Within RPBE ΔSCF on r²SCAN+rVV10 geometries, a surface Ti atom (bonded to 8 Si, and to N of the adsorbate; 0.1 Å below the adsorbate-free surface's top heavy atom) beside reacted NO (split into N (on Si and Ti) and O (on Si and Ti)) on bare C54-phase TiSi2(001) (coverage 0.64 per nm²) (remark: its lab check passed, but had no case like this; the thin slab distorts; the surface is metastable, as it has a lower form; its calibration, in a metal, may not carry over; other products may be lower) is found to have an E_B(Ti 2p3/2) (E_F = 0, calibrated to one experimental line) of 453.80 eV.
Within rev-vdW-DF2//r²SCAN+rVV10, the reaction HF(g) → HF(surface, split or whole) on NH2/NH-bearing a-Si3N4 + 1.7 HF(ads)/nm² in a rearranged geometry (1.16 nm² cell) (remark: not checked against measurements; a rebuilt layer, which a real surface needn't reach; its edge-sharing tetrahedra may be unusually reactive; one patch of a glass that a learned potential made) is found to have a coverage-averaged reaction energy, 0 → this coverage of -2.58 eV and an avg. reaction energy, initial coverage 0.9 nm⁻², final coverage as stated of -2.45 eV.
Within PBE0-D3(BJ)//ωB97X-D3(BJ), gaseous SiCl3(NHMe) (name: trichloro(methylamino)silane) (remark: not checked against measurements) is found to have a vertical ionization potential of 9.61 eV, an IE_ad of 9.01 eV, an adiabatic electron affinity of 0.40 eV and a vertical photodetachment energy of the anion of 2.55 eV.
Within scalar-relativistic r²SCAN, a neutral Ar atom interacting with a neutral Re atom in vacuum (lowest electronic state found) is found to have a ΔE from the lowest to the next-lowest electronic configuration found at R = 0.35 Å of 0.45 eV, a ΔE from the lowest to the next-lowest electronic configuration found at R = 0.6 Å of 0.08 eV, a ΔE from the lowest to the next-lowest electronic configuration found at R = 0.7 Å of 0.05 eV, a ΔE from the lowest to the next-lowest electronic configuration found at R = 0.9 Å of 0.22 eV, a ΔE from the lowest to the next-lowest electronic configuration found at R = 1 Å of 0.77 eV and a ΔE from the lowest to the next-lowest electronic configuration found at R = 1.1 Å of 0.83 eV.
The reaction benzaldehyde → C7H6O* (in which its C bonds to the surface's N) on bare TiN(100) (1.16 nm² cell, gas at 10 Pa) was studied in transition-state theory on r²SCAN+rVV10 (remark: this method missed its lab check on sticking probabilities; the product can fall back, so it assumes a further step that takes 1 s), where its common logarithm of the net per-site reaction rate in s⁻¹ at 150 °C, competition from other reactions ignored equals -11.1, its common logarithm of the net per-site reaction rate in s⁻¹ at 250 °C, competition from other reactions ignored equals -9.0, its common logarithm of the net per-site reaction rate in s⁻¹ at 350 °C, competition from other reactions ignored equals -7.6 and its common logarithm of the net per-site reaction rate in s⁻¹ at 450 °C, competition from other reactions ignored equals -6.6.
Within r²SCAN, Ru (ruthenium) (P6_3/mmc, hexagonal) (in uniaxial strain normal to (0001), lateral lattice held) (remark: past the first instability in r2SCAN) is found to have a ΔV/V_0 at 9% tensile strain of 9.0 %, a ΔV/V_0 at 12% tensile strain of 12.0 %, a ΔV/V_0 at 15% tensile strain of 15.0 %, a ΔV/V_0 at 18% tensile strain of 18.0 %, a ΔV/V_0 at 21% tensile strain of 21.0 % and a ΔV/V_0 at 24% tensile strain of 24.0 %.
Within GGA-PBEsol, the band of the torsion of OH bonded to Hf (mixed with the Hf-O stretch of OH bonded to Hf; one mode per cell) at the reacting site before the step O-H* + SiMe2(NMe2)2 → O-SiMe2(NMe2)* + HNMe2 on hydroxylated (-111) surface of monoclinic HfO2 with 2.3 terminal OH/nm² and 2.3 bridging OH/nm² (1.3 nm² cell) (remark: not checked against measurements) is found to have an integrated IR absorption intensity per cell, polarised along the surface normal of 39 km/mol.
the Al vacancy on Al-terminated L12 Al3Sc(210) (ideal cut, lowest-energy termination) was studied in r²SCAN + transition-state theory with r²SCAN vibrations (remark: this method missed its lab check on pure metals' adatoms; its lowest form is 2 × Al vacancy plus Al adatom; a lower form of the defect may exist; uses lower magnetic states in which it wasn't relaxed; this ideal face wouldn't be stable in equilibrium), where its log10 of the surface-defect hopping diffusivity in cm²/s at 300 °C, parallel to [001] equals -7.0.
an extra Na atom in amorphous SiO2 with one OH group per six Si (charge +1, mean over cells) was studied in RPA on r²SCAN's orbitals (remark: not checked against measurements; the glass is a bond-switching model; from 1 of 3 cells), where its E_m − E_m(r2SCAN) for migration 10 Å from the lowest site equals -0.05 eV.
Within B2GP-PLYP-D3(BJ)//ωB97X-D3(BJ), the gas-phase dissociation Ta(O)Me2 → Ta(O)Me + CH3 (remark: not checked against measurements) is found to have an energy required to break the bond at T = 0 K of 3.35 eV.
a 5-layer stack of WS2 in AbA BcB CaC AcA BaB stacking (sites lettered from the bottom, anions in capitals) was studied in r²SCAN+rVV10 (remark: not checked against measurements), where its theoretical band gap E_g equals 1.25 eV.
the reaction CoCp(CO)2* → CoCp(CO)* + CO* on Co(0001) was studied in optB88-vdW//rev-vdW-DF2 (remark: the same calculation in rev-vdW-DF2 missed its lab check), where its reaction barrier measured from the adsorbed reactant equals 0.13 eV and its E_a,app (from the gas-phase reactant) equals -2.32 eV.
Within r²SCAN, the bcc-Mo Σ11[1-10](113) STGB with F impurities (interstitial, 1.01 solute atoms per nm²) is found to have a minimum F-Mo internuclear distance of 2.16 Å, a F solute Bader net charge of -0.82 e and an additional expansion perpendicular to the boundary plane vs. the clean boundary of 0.06 Å.
Ru(chd)(CO)3 adsorbed on Al-terminated RuAl(100) precovered with 14.9 Al per nm² (1.61 nm² cell, chd: 1,3-cyclohexadiene) was studied in rev-vdW-DF2 (remark: the surface itself rearranges; the layer is metastable), where its minimum bond length from adsorbed-species ruthenium to surface aluminum equals 2.57 Å, its minimum bond length from adsorbed-species carbon to surface aluminum equals 1.98 Å, its minimum bond length from adsorbed-species oxygen to surface aluminum equals 1.86 Å, its longest Ru-C bond length in the adsorbate equals 2.27 Å, its maximum C–C bond distance in the adsorbate equals 1.54 Å and its longest C-O bond length in the adsorbate equals 1.56 Å.
In(EtCp) adsorbed on hydroxylated α-Al2O3(0001), with 15.3 bridging OH per nm² (coverage 0.73 per nm², intact) was studied in r²SCAN+rVV10, where its shortest nonbonded In···O distance between adsorbate In and surface O equals 2.79 Å and its largest change in In-C bond length on adsorption equals 0.116 Å.
a neutral K atom interacting with a neutral Ta atom in vacuum (lowest electronic state found, head-on collision, by centre-of-mass energy) was studied in scalar-relativistic MP2 (remark: not checked against measurements; lacks spin-orbit coupling, which matters here; less sure, as one determinant describes the pair poorly), where its distance of closest approach r_0 at E = 1 eV equals 2.317 Å and its distance of closest approach r_0 at E = 3 eV equals 2.006 Å.
Within r²SCAN+rVV10, the reaction O-Mo(NtBu)2(NMe2)* + H2O → O-Mo(NtBu)2(OH)* + HNMe2 (co-reactant's ligand exchange; following O-H* + Mo(NtBu)2(NMe2)2 → O-Mo(NtBu)2(NMe2)* + HNMe2; the grafted Mo is bonded to one O of the surface) on α-cristobalite SiO2(101) with 4.9 Q3 silanols (single Si-OH) per nm² (1.63 nm² cell) (remark: not checked against measurements) is found to have an adsorption energy of the reactant before it reacts (negative values mean binding) of -0.75 eV, an energy change on going from the separated reactants to the separated products of 0.03 eV, a ΔE_rxn from the separated reactants to the separated products, at the most favourable site found of -0.03 eV, an energy of reaction from isolated reactants to adsorbed products, before any product desorbs of -0.82 eV and a desorption energy of the volatile product of 0.85 eV.
the gas-phase reaction MoO3 → MoO2 + O was studied in a collision-limit estimate on ωB97M(2)//PBE0-D3(BJ) with Lindemann falloff (remark: not checked against measurements), where its log10 of the upper limit to the rate constant in s⁻¹ at 300 °C in 100 Pa of N2 equals -39.5.
the reaction of HF with Sn(OH)3–OSn(OH)3 (model compound for SnO2) that cleaves the Sn–O linkage in aqueous solution (2 further explicit waters, etchant at 1 mol/L, an alternative to the lowest path found, a path on which the metal first binds the new group) was studied in LC-ωPBE-D3(BJ)/SMD//B3LYP-D4 (remark: this method missed its lab check; the metal has fewer neighbors than in many solids, so may react far more easily than its film; the metal may hold too few waters; ωB97M-V's barriers on metals are below measured ones; forms with a further bridge, which can be much lower, were left out), where its activation free energy at 25 °C (largest rise from the reactants or any earlier minimum) equals 44.6 kJ mol⁻¹.
the gas-phase dissociative ionization e⁻ + GeMeF → GeF⁺ + CH3 + 2 e⁻ was studied in PBE0-D3(BJ)//ωB97X-D3(BJ) (remark: not checked against measurements), where its thermochemical reaction threshold ΔE(0 K) equals 10.29 eV.
oxygen vacancy in low-density amorphous InGaZnO4 (5.53 g/cm³) (Fermi level at the conduction band minimum, against ½O2) was studied in DD-PBE0 (remark: a learned potential made the glass; not checked against measurements), where its spread (σ) between samples of the lowest formation energy plus long-range migration barrier, charge +2 equals 0.12 eV.
Within PBE0-D4//rev-vdW-DF2, the sublimation 1/6 Al6(C3H7N)6H6(s) → AlC3H8N(g) (C3H7N has SMILES CC(C)[N-2]) (molecular crystal, space group P-1, 4 formula units per primitive cell) (remark: the same calculation in rev-vdW-DF2 missed its lab check on differences between like compounds) is found to have an electronic sublimation energy (no vibrational corrections) of 558.8 kJ mol⁻¹ and a ΔH_subl at 298 K (est., static energy less 2RT) of 553.9 kJ mol⁻¹.
O solute occupying an interstitial site at a Σ75 (3 -4 0)/(2 -11 10) asymmetric boundary in bcc W, θ = 52.2° (site ranked 61 of 117 from the most stable by a learned potential, 0.66 solute atoms per nm²) was studied in r²SCAN + Landauer transport (remark: this method missed its lab check on pure metals' clean boundaries), where its Δγ_GB (specific resistance change from the clean GB) equals -0.005 fΩ m², its specific resistance (resistance × area) equals 1.62 fΩ m², its R̄ (incident from (3 -4 0) grain) equals 56.7 %, its R̄ (incident from (2 -11 10) grain) equals 57.1 % and its specific Landauer conductance (per unit area) equals 0.3513 ×10¹⁵ S/m².
the gas-phase reaction WH5 → WH4 + H was studied in a collision-limit estimate on ωB97M(2)//PBE0-D3(BJ) (remark: not checked against measurements), where its common logarithm of an upper bound on the high-pressure-limit rate constant in s⁻¹ at 200 °C equals -10.4, its common logarithm of an upper bound on the high-pressure-limit rate constant in s⁻¹ at 300 °C equals -5.8 and its common logarithm of an upper bound on the high-pressure-limit rate constant in s⁻¹ at 400 °C equals -2.6.